Simulation summary

Calculations on La3Zn2Ga (P4/mmm) with hybrid DFT (HSE06) yield an E_form of -0.43 eV atom⁻¹.